First-principles data

crystal  space group  case  theory  E_vac − E_VBM [eV]
monoclinic Ra₃SnSi₃Se  C2/m, monoclinic  (221̄) surface  r2SCAN+rVV10  3.16
pyrite-type CdS₂  -  (100) surface  r2SCAN+rVV10  5.23